Relaxed structures from a DFT study of Be on Ga's site at the Sb core of the 90° Shockley partial in GaSb (F-43m)

They can include metastable forms and reference structures, such as a clean host or a free molecule. Learned potentials proposed many of the starting structures, and made any amorphous part.

The defect in the dipole's cell (BeGa287Sb288, charge -1), relaxed in r2SCAN:
576
Lattice="21.2393 -21.3152 0.0118 23.7565 21.3152 -0.032 0 0 17.3492" pbc="T T T"
Sb 22.12 -18.206 0.012
Ga 24.596 -17.307 0.011
Sb 24.492 -14.651 0.007
Sb 16.974 -14.637 0.01
Ga 19.486 -13.749 0.012
Ga 26.959 -13.714 0
Sb 11.881 -11.096 0.021
Sb 19.448 -11.086 0.009
Ga 21.96 -10.205 0.004
Sb 21.998 -7.545 0.004
Ga 9.303 -6.618 0.017
Ga 16.987 -6.644 0
Sb 31.96 -4.069 0.004
Sb 9.212 -3.954 0.018
Sb 24.619 -3.999 0
Ga 4.145 -3.101 0.017
Ga 19.66 -3.108 0
Sb 20.013 -0.46 0.001
Ga 1.226 0.45 0.034
Sb 22.855 3.102 -0.003
Sb 38.348 3.061 0.004
Sb 15.516 3.238 -0.002
Ga 25.38 4.008 -0.004
Ga 40.844 4.017 -0.011
Ga 17.995 4.057 0
Sb 33.097 6.601 0.022
Sb 18.063 6.689 0.003
Sb 25.499 6.666 -0.002
Ga 28.021 7.546 0.002
Ga 35.627 7.523 -0.006
Ga 20.547 7.565 -0.003
Sb 20.57 10.211 0
Sb 28.061 10.21 -0.001
Ga 15.599 11.049 0.024
Ga 23.056 11.108 -0.008
Ga 30.578 11.098 0.012
Sb 15.558 13.684 0.049
Sb 23.017 13.764 -0.011
Sb 30.554 13.768 -0.004
Ga 18.031 14.57 -0.023
Ga 25.509 14.656 -0.012
Sb 25.406 17.314 -0.019
Ga 20.395 18.179 -0.018
Sb 3.77 -0.446 0.098
Ga 8.6 0.434 0.077
Ga 33.073 3.905 0.066
Ga 34.458 -3.277 0.179
Ga 14.949 0.678 0.341
Sb 34.981 -0.695 0.691
Ga 12.66 0.667 1.338
Sb 37.62 -0.66 1.916
Sb 13.23 -3.857 2.003
Sb 11.878 3.157 2.021
Sb 30.628 -11.094 2.139
Sb 33.106 -7.658 2.148
Ga 13.176 -6.546 2.095
Ga 15.861 -3.042 2.143
Sb 31.105 -0.508 2.118
Ga 26.285 0.454 2.09
Ga 42.507 0.47 2.139
Ga 7.032 4.058 2.12
Ga 14.286 4.157 2.129
Ga 9.419 7.596 2.094
Sb 21.648 17.287 2.149
Ga 24.116 18.193 2.147
Sb 18.387 -18.193 2.178
Ga 20.877 -17.293 2.182
Sb 20.754 -14.64 2.177
Sb 28.192 -14.62 2.152
Ga 15.657 -13.794 2.18
Ga 23.248 -13.754 2.173
Sb 15.653 -11.105 2.171
Sb 23.206 -11.099 2.17
Ga 33.129 -10.282 2.155
Ga 10.622 -10.161 2.193
Ga 18.179 -10.207 2.18
Ga 25.698 -10.204 2.168
Sb 25.724 -7.552 2.168
Sb 10.635 -7.463 2.18
Sb 18.218 -7.533 2.186
Ga 20.75 -6.66 2.175
Ga 28.223 -6.681 2.152
Sb 5.454 -3.967 2.195
Sb 20.871 -3.996 2.183
Sb 28.307 -4.023 2.161
Ga 37.997 -3.276 2.166
Ga 30.805 -3.17 2.178
Ga 23.401 -3.098 2.165
Ga 7.962 -3.018 2.231
Sb 16.414 -0.426 2.244
Sb 23.733 -0.447 2.15
Ga 18.907 0.447 2.202
Ga 5.082 0.459 2.25
Sb 4.596 3.102 2.169
Sb 19.148 3.103 2.172
Sb 26.638 3.102 2.151
Ga 36.932 3.857 2.166
Ga 21.645 4 2.169
Ga 29.211 3.96 2.157
Sb 29.296 6.637 2.161
Sb 36.884 6.568 2.156
Sb 21.761 6.656 2.166
Sb 14.345 6.767 2.161
Ga 31.84 7.503 2.204
Ga 16.842 7.564 2.173
Ga 24.259 7.561 2.166
Sb 16.849 10.195 2.186
Sb 24.301 10.221 2.165
Sb 31.868 10.2 2.178
Ga 19.323 11.088 2.169
Ga 26.806 11.115 2.165
Sb 19.277 13.734 2.163
Sb 26.783 13.778 2.161
Ga 21.751 14.633 2.158
Ga 29.292 14.684 2.167
Sb 23.77 20.852 2.158
Ga 35.581 -6.824 2.272
Sb 34.287 3.004 2.29
Sb 35.555 -4.191 2.372
Sb 7.674 -0.355 2.415
Ga 33.549 0.436 2.609
Sb 12.669 -0.376 3.87
Ga 12.081 -2.971 4.226
Sb 41.223 -0.466 4.245
Ga 29.877 0.439 4.24
Ga 38.647 0.447 4.2
Ga 10.673 4.111 4.221
Sb 10.655 6.739 4.249
Sb 22.128 -18.203 4.349
Sb 16.971 -14.651 4.343
Sb 24.484 -14.655 4.343
Ga 19.483 -13.761 4.344
Ga 26.963 -13.765 4.336
Sb 19.45 -11.1 4.342
Sb 26.911 -11.12 4.335
Ga 29.395 -10.252 4.319
Ga 14.395 -10.157 4.33
Ga 21.961 -10.216 4.34
Sb 21.996 -7.557 4.339
Sb 29.385 -7.621 4.33
Sb 14.414 -7.463 4.303
Ga 31.888 -6.856 4.333
Ga 24.501 -6.661 4.336
Sb 31.88 -4.238 4.332
Sb 24.615 -4.004 4.331
Ga 19.627 -3.086 4.349
Ga 27.122 -3.114 4.327
Sb 27.387 -0.458 4.302
Ga 1.246 0.459 4.328
Sb 15.432 3.108 4.275
Sb 22.87 3.103 4.333
Sb 38.317 3.093 4.319
Sb 8.206 3.229 4.323
Ga 17.921 3.986 4.334
Ga 25.397 4.003 4.324
Ga 40.84 4.003 4.307
Sb 18.031 6.64 4.34
Sb 25.515 6.669 4.327
Ga 20.52 7.533 4.333
Ga 35.628 7.508 4.335
Ga 13.127 7.606 4.334
Ga 28.039 7.558 4.326
Sb 13.114 10.226 4.34
Sb 20.555 10.185 4.333
Sb 28.087 10.233 4.327
Ga 23.04 11.092 4.334
Ga 30.609 11.144 4.337
Sb 23.001 13.748 4.329
Sb 30.619 13.834 4.328
Ga 18.045 14.592 4.347
Ga 25.493 14.64 4.326
Sb 25.382 17.297 4.318
Ga 20.403 18.197 4.314
Ga 24.605 -17.303 4.351
Sb 11.883 -11.106 4.354
Ga 16.964 -6.606 4.353
Ga 9.387 -6.496 4.358
Sb 39.211 -4.074 4.361
Sb 17.05 -3.933 4.363
Sb 9.413 -3.786 4.359
Ga 4.111 -3.116 4.351
Sb 3.755 -0.457 4.351
Sb 19.994 -0.439 4.423
Ga 15.154 0.436 4.391
Ga 22.545 0.451 4.359
Sb 30.436 3.057 4.357
Sb 33.092 6.591 4.405
Ga 15.616 11.032 4.366
Sb 15.595 13.658 4.407
Ga 34.291 -3.298 4.542
Ga 33.057 3.893 4.466
Ga 8.79 0.663 4.69
Sb 33.801 -0.702 5.066
Ga 11.072 0.654 5.693
Sb 31.151 -0.68 6.263
Sb 37.661 -0.508 6.434
Ga 42.488 0.454 6.42
Sb 11.818 3.143 6.37
Ga 9.431 7.58 6.44
Sb 18.359 -18.205 6.513
Ga 20.857 -17.308 6.517
Sb 20.741 -14.651 6.517
Sb 28.19 -14.611 6.521
Ga 23.239 -13.767 6.515
Ga 15.705 -13.742 6.51
Sb 15.677 -11.071 6.494
Sb 23.195 -11.111 6.513
Sb 30.632 -11.1 6.49
Ga 10.623 -10.167 6.523
Ga 18.2 -10.195 6.508
Ga 25.687 -10.22 6.504
Ga 33.12 -10.247 6.524
Sb 25.706 -7.571 6.508
Sb 33.1 -7.623 6.548
Sb 10.634 -7.47 6.522
Sb 18.237 -7.533 6.504
Ga 20.765 -6.659 6.509
Ga 28.203 -6.718 6.51
Ga 13.171 -6.551 6.493
Sb 28.258 -4.073 6.505
Sb 5.427 -4.002 6.509
Sb 20.885 -4.001 6.502
Sb 13.218 -3.859 6.482
Ga 30.751 -3.284 6.49
Ga 37.955 -3.175 6.511
Ga 23.415 -3.105 6.505
Ga 7.922 -3.047 6.507
Sb 23.758 -0.456 6.516
Ga 26.267 0.472 6.496
Sb 4.596 3.115 6.51
Sb 19.124 3.092 6.506
Sb 26.62 3.117 6.504
Ga 14.302 4.014 6.463
Ga 21.636 3.987 6.497
Ga 29.172 3.998 6.499
Ga 37.038 3.987 6.527
Ga 7.043 4.071 6.52
Sb 21.754 6.648 6.501
Sb 14.323 6.664 6.488
Sb 29.281 6.664 6.506
Sb 36.951 6.656 6.502
Ga 16.812 7.527 6.51
Ga 24.258 7.545 6.496
Ga 31.817 7.543 6.541
Sb 16.837 10.168 6.535
Sb 24.297 10.206 6.498
Sb 31.859 10.225 6.515
Ga 19.318 11.058 6.503
Ga 26.803 11.095 6.496
Sb 19.286 13.704 6.505
Sb 26.771 13.757 6.491
Ga 21.751 14.64 6.498
Ga 29.277 14.654 6.49
Sb 21.651 17.299 6.488
Ga 24.122 18.205 6.487
Sb 23.798 20.868 6.463
Ga 35.588 -6.811 6.584
Ga 15.813 -3.002 6.555
Sb 7.335 -0.432 6.613
Ga 4.854 0.453 6.557
Ga 18.678 0.451 6.581
Sb 34.519 3.058 6.636
Sb 35.561 -4.178 6.653
Sb 16.073 -0.342 6.738
Ga 35.233 0.482 6.95
Sb 11.072 -0.409 8.203
Sb 14.447 -7.514 8.639
Ga 11.711 -3.001 8.552
Sb 27.557 -0.464 8.598
Sb 41.382 -0.469 8.626
Ga 30.146 0.432 8.555
Ga 38.898 0.432 8.553
Sb 30.475 3.08 8.64
Ga 10.687 4.094 8.558
Sb 10.647 6.719 8.609
Sb 22.12 -18.207 8.687
Ga 24.596 -17.307 8.686
Sb 24.491 -14.651 8.683
Sb 16.975 -14.637 8.685
Ga 19.486 -13.748 8.688
Ga 26.958 -13.714 8.678
Sb 11.882 -11.095 8.695
Sb 19.448 -11.086 8.684
Sb 26.928 -11.074 8.677
Ga 14.406 -10.192 8.668
Ga 21.96 -10.205 8.683
Ga 29.421 -10.201 8.664
Sb 29.436 -7.558 8.682
Sb 21.999 -7.545 8.685
Ga 24.513 -6.661 8.689
Ga 9.302 -6.618 8.691
Ga 16.987 -6.644 8.675
Sb 31.96 -4.069 8.705
Sb 39.2 -4.104 8.657
Sb 9.212 -3.954 8.693
Sb 17.107 -3.983 8.669
Sb 24.621 -3.998 8.679
Ga 4.145 -3.101 8.692
Ga 19.66 -3.108 8.676
Ga 27.136 -3.108 8.68
Sb 20.013 -0.46 8.676
Ga 1.226 0.449 8.709
Ga 22.528 0.454 8.659
Sb 8.27 3.111 8.659
Sb 22.855 3.102 8.671
Sb 38.348 3.061 8.68
Sb 15.516 3.238 8.673
Ga 33.073 3.906 8.746
Ga 25.38 4.008 8.671
Ga 40.844 4.017 8.665
Ga 17.995 4.057 8.675
Sb 33.097 6.602 8.698
Sb 18.063 6.689 8.68
Sb 25.498 6.666 8.672
Ga 28.021 7.546 8.676
Ga 35.627 7.523 8.669
Ga 13.127 7.577 8.654
Ga 20.547 7.565 8.671
Sb 13.111 10.204 8.675
Sb 20.57 10.211 8.677
Sb 28.061 10.21 8.673
Ga 15.599 11.05 8.701
Ga 23.056 11.108 8.667
Ga 30.578 11.098 8.687
Sb 23.017 13.763 8.665
Sb 30.553 13.768 8.67
Ga 18.031 14.569 8.666
Ga 25.509 14.656 8.662
Sb 25.406 17.314 8.655
Ga 20.395 18.179 8.658
Ga 31.944 -6.727 8.751
Sb 3.77 -0.446 8.774
Ga 8.6 0.434 8.752
Sb 15.558 13.684 8.758
Ga 34.458 -3.278 8.873
Ga 14.949 0.678 9.015
Sb 34.981 -0.693 9.371
Ga 12.66 0.666 10.013
Sb 37.62 -0.662 10.592
Sb 13.229 -3.857 10.677
Sb 11.878 3.157 10.697
Sb 28.194 -14.616 10.828
Ga 23.249 -13.753 10.849
Sb 15.653 -11.105 10.846
Sb 23.208 -11.098 10.846
Sb 30.634 -11.087 10.83
Ga 33.119 -10.215 10.843
Ga 13.175 -6.546 10.769
Sb 28.32 -4.033 10.841
Ga 37.99 -3.28 10.844
Ga 23.4 -3.098 10.844
Ga 15.861 -3.043 10.816
Sb 31.111 -0.529 10.803
Sb 23.732 -0.447 10.825
Ga 26.285 0.455 10.769
Ga 42.508 0.47 10.815
Sb 4.597 3.104 10.844
Sb 19.148 3.103 10.847
Sb 26.638 3.103 10.827
Ga 36.93 3.857 10.842
Ga 21.645 4 10.843
Ga 29.209 3.963 10.836
Ga 7.032 4.061 10.796
Ga 14.287 4.154 10.806
Sb 29.295 6.639 10.837
Sb 36.884 6.568 10.831
Sb 21.761 6.656 10.841
Sb 14.347 6.763 10.844
Ga 9.419 7.606 10.772
Ga 16.842 7.566 10.849
Ga 24.259 7.561 10.841
Sb 24.301 10.221 10.84
Ga 19.322 11.087 10.845
Ga 26.806 11.115 10.839
Sb 19.281 13.733 10.845
Sb 26.784 13.779 10.835
Ga 21.754 14.634 10.834
Ga 29.292 14.684 10.841
Sb 21.648 17.287 10.825
Ga 24.116 18.194 10.822
Sb 23.771 20.853 10.834
Sb 18.387 -18.193 10.853
Ga 20.878 -17.292 10.857
Sb 20.755 -14.64 10.852
Ga 15.657 -13.794 10.855
Ga 10.622 -10.161 10.868
Ga 18.178 -10.207 10.855
Ga 25.699 -10.199 10.851
Sb 25.745 -7.55 10.854
Sb 10.635 -7.463 10.855
Sb 18.216 -7.533 10.861
Ga 20.747 -6.659 10.853
Ga 28.255 -6.697 10.889
Sb 5.454 -3.967 10.869
Sb 20.87 -3.995 10.858
Ga 30.829 -3.199 10.915
Ga 7.962 -3.018 10.905
Sb 16.413 -0.427 10.918
Ga 18.907 0.447 10.877
Ga 5.083 0.46 10.925
Ga 31.84 7.504 10.88
Sb 16.846 10.196 10.866
Sb 31.867 10.201 10.853
Sb 33.022 -7.601 10.99
Ga 35.52 -6.837 10.958
Sb 34.287 3.002 10.967
Sb 35.552 -4.199 11.061
Sb 7.674 -0.355 11.089
Ga 33.547 0.432 11.292
Sb 12.669 -0.377 12.545
Ga 12.081 -2.971 12.901
Sb 41.222 -0.466 12.919
Ga 29.877 0.436 12.913
Ga 38.646 0.446 12.874
Ga 10.673 4.114 12.895
Sb 10.656 6.741 12.923
Sb 22.132 -18.199 13.024
Ga 24.608 -17.297 13.025
Sb 16.971 -14.652 13.017
Sb 24.492 -14.647 13.018
Ga 19.483 -13.761 13.018
Ga 26.97 -13.747 13.011
Sb 11.882 -11.106 13.029
Sb 19.45 -11.1 13.016
Sb 26.932 -11.101 13.01
Ga 14.394 -10.157 13.004
Ga 21.96 -10.215 13.014
Ga 29.403 -10.183 12.994
Sb 21.997 -7.557 13.014
Sb 29.561 -7.562 13.005
Sb 14.412 -7.463 12.977
Be 31.882 -6.824 13.01
Ga 24.503 -6.664 13.01
Ga 16.961 -6.606 13.028
Ga 9.387 -6.496 13.032
Sb 31.884 -4.392 13.008
Sb 39.212 -4.076 13.036
Sb 24.618 -4.006 13.006
Sb 17.049 -3.933 13.037
Sb 9.413 -3.786 13.034
Ga 4.112 -3.115 13.025
Ga 19.626 -3.086 13.023
Ga 27.128 -3.121 13.002
Sb 3.756 -0.456 13.026
Sb 27.388 -0.462 12.976
Ga 1.247 0.461 13.002
Ga 22.544 0.452 13.033
Sb 15.434 3.104 12.95
Sb 22.869 3.103 13.007
Sb 30.435 3.055 13.032
Sb 38.317 3.093 12.994
Sb 8.207 3.23 12.998
Ga 17.922 3.986 13.008
Ga 25.396 4.004 12.998
Ga 40.84 4.003 12.982
Sb 18.032 6.64 13.015
Sb 25.515 6.669 13.002
Ga 20.521 7.532 13.008
Ga 35.628 7.507 13.01
Ga 13.125 7.617 13.01
Ga 28.038 7.56 13.001
Sb 13.103 10.235 13.015
Sb 20.555 10.184 13.007
Sb 28.087 10.234 13.002
Ga 15.603 11.041 13.041
Ga 23.04 11.092 13.008
Ga 30.609 11.145 13.011
Sb 23.005 13.748 13.004
Sb 30.619 13.834 13.003
Ga 18.034 14.59 13.021
Ga 25.495 14.641 13
Sb 25.383 17.297 12.993
Ga 20.402 18.196 12.988
Sb 19.993 -0.439 13.097
Ga 15.155 0.433 13.066
Ga 33.055 3.893 13.14
Sb 33.091 6.591 13.08
Sb 15.583 13.666 13.081
Ga 34.24 -3.33 13.218
Ga 8.79 0.664 13.364
Sb 33.792 -0.723 13.739
Ga 11.072 0.654 14.368
Sb 31.145 -0.702 14.927
Sb 11.818 3.143 15.044
Sb 30.639 -11.092 15.148
Sb 33.025 -7.564 15.056
Ga 28.234 -6.735 15.122
Ga 30.767 -3.315 15.109
Sb 37.658 -0.51 15.107
Ga 42.488 0.454 15.093
Ga 14.303 4.011 15.136
Ga 9.431 7.59 15.112
Sb 23.798 20.869 15.137
Sb 18.36 -18.205 15.187
Ga 20.858 -17.307 15.191
Sb 20.742 -14.651 15.191
Sb 28.193 -14.607 15.194
Ga 23.24 -13.765 15.188
Ga 15.704 -13.743 15.185
Sb 15.676 -11.072 15.169
Sb 23.197 -11.11 15.186
Ga 10.623 -10.166 15.197
Ga 18.199 -10.196 15.182
Ga 25.688 -10.217 15.171
Ga 33.111 -10.182 15.184
Sb 25.726 -7.57 15.172
Sb 10.634 -7.47 15.197
Sb 18.234 -7.533 15.178
Ga 35.526 -6.825 15.245
Ga 20.761 -6.659 15.18
Ga 13.171 -6.551 15.168
Sb 28.266 -4.085 15.176
Sb 5.428 -4.002 15.184
Sb 20.884 -4.001 15.176
Sb 13.218 -3.859 15.157
Ga 37.949 -3.177 15.181
Ga 23.414 -3.105 15.175
Ga 7.922 -3.046 15.181
Ga 15.813 -3.003 15.23
Sb 23.757 -0.455 15.19
Ga 4.855 0.455 15.232
Ga 26.266 0.472 15.166
Sb 4.598 3.117 15.184
Sb 19.124 3.092 15.181
Sb 26.619 3.117 15.178
Ga 21.636 3.987 15.172
Ga 29.17 4 15.17
Ga 37.036 3.985 15.2
Ga 7.044 4.074 15.194
Sb 21.755 6.648 15.176
Sb 14.325 6.66 15.155
Sb 29.28 6.666 15.18
Sb 36.95 6.655 15.176
Ga 16.812 7.53 15.183
Ga 24.258 7.545 15.171
Ga 31.817 7.544 15.215
Sb 16.834 10.17 15.204
Sb 24.298 10.206 15.173
Sb 31.859 10.226 15.19
Ga 19.317 11.057 15.177
Ga 26.803 11.096 15.171
Sb 19.289 13.703 15.172
Sb 26.772 13.758 15.167
Ga 21.753 14.64 15.17
Ga 29.277 14.654 15.165
Sb 21.652 17.3 15.162
Ga 24.123 18.206 15.161
Sb 35.56 -4.187 15.315
Sb 7.335 -0.431 15.287
Ga 18.678 0.451 15.256
Sb 34.518 3.052 15.308
Sb 16.073 -0.343 15.413
Ga 35.225 0.473 15.613
Sb 11.072 -0.409 16.877
Ga 11.712 -3.001 17.227
Ga 30.145 0.432 17.206
Ga 38.896 0.432 17.225
Ga 10.687 4.094 17.231
Sb 26.928 -11.074 17.345
Ga 14.406 -10.192 17.343
Ga 29.422 -10.201 17.317
Sb 29.437 -7.557 17.331
Sb 14.447 -7.514 17.314
Ga 24.513 -6.661 17.341
Ga 31.946 -6.728 17.306
Sb 39.201 -4.104 17.326
Sb 17.107 -3.983 17.344
Ga 27.134 -3.108 17.334
Sb 27.556 -0.464 17.268
Sb 41.381 -0.469 17.299
Ga 22.528 0.454 17.332
Sb 8.27 3.111 17.332
Sb 30.474 3.08 17.308
Sb 10.647 6.719 17.278
Ga 13.127 7.577 17.314
Sb 13.111 10.205 17.313
